Computed values

Formula, System, Functional, Sb-Si bond length of the newly formed bond in the product [Å], H-Si bond length of the newly formed bond in the product [Å]
otherwise H-passivated Si(001)-2×1 surface, "reaction SbH3(g) → SbH2* + H* (dissociative adsorption) at the two atoms of one dimer (bare Si and bare Si), in-plane supercell area 2.36 nm²", r2SCAN+rVV10, 2.59, 1.49